compound	symmetry	method	direction-averaged hole mass m_h (harmonic mean) [m_e]
Sc2O2Se	I4/mmm, no. 139	rev-vdW-DF2	0.497
ScGe2SbSe5	P3m1	LDA	0.937